DFT results

- Sr-doped monoclinic ZrO$_{2}$ (P21/c) with Sr on 3.12% of cation sites and charge-compensating vacancies on 1.56% of O sites, epitaxially strained to the (111) plane of the polar phase at +3% biaxial strain, in its own lowest-energy orientation, single Zr$_{31}$SrO$_{63}$ SQS: LDA (remark: not checked against measurements) average low-frequency dielectric constant at constant strain 20.9, static ε^S$_{33}$ in the film frame, long axis at ~55° and twofold axis at ~55° to the film normal, normal within the obtuse monoclinic angle 21.2, tr(ε$_{∞}$)/3 5.37, ε$_{min}$^S (static, smallest principal value) 17.4, intermediate principal low-frequency dielectric constant at constant strain, ionic plus electronic 22.0, largest principal static dielectric constant at fixed strain 23.2
- Ga-doped monoclinic Hf$_{0.5}$Zr$_{0.5}$O$_{2}$ (P21/c) with Ga on 12.5% of cation sites and charge-compensating vacancies on 3.12% of O sites, epitaxially strained to the (111) plane of the polar phase at 0% biaxial strain, in its own lowest-energy orientation, single Hf$_{14}$Zr$_{14}$Ga$_{4}$O$_{62}$ SQS: r²SCAN (remark: not checked against measurements; the monoclinic phase is strongly distorted) average low-frequency dielectric constant at constant strain 24.6, low-frequency clamped dielectric constant normal to the film, long axis at about 55° and twofold axis at about 55° to the normal, normal within its acute angle 21.2, tr(ε$_{∞}$)/3 4.57, ε$_{min}$^S (static, smallest principal value) 17.1, intermediate principal low-frequency dielectric constant at constant strain, ionic plus electronic 22.8, largest principal static dielectric constant at fixed strain 33.9